DFT results

TiV2NiSi2 (R-3m), -4.5% biaxial strain in the (0001) plane, other dimensions held / DFT (r2SCAN) (remark: doubtful: the average over energy may be far from the value at the Fermi level itself, and can even change the other way) / density of states within about 0.2 eV of the Fermi energy: 0.783 states/eV per atom
monoclinic LaNiAl (C2/m, no. 12), +1.12% shear strain between [010] and [100] / DFT-PBEsol / density of states within about 0.2 eV of the Fermi energy: 0.494 states/eV per atom / energy relative to the unstrained structure: 0.436 meV/atom / σ<sub>shear</sub>: 0.621 GPa